{"compound": "SrFeF4", "space_group": "C2/c", "method": "r²SCAN+U", "volume per atom [A^3/atom]": 14.4}
{"compound": "Ca2Au6Si", "space_group": "Fm-3m", "method": "r2SCAN meta-GGA", "volume per atom [A^3/atom]": 20.4}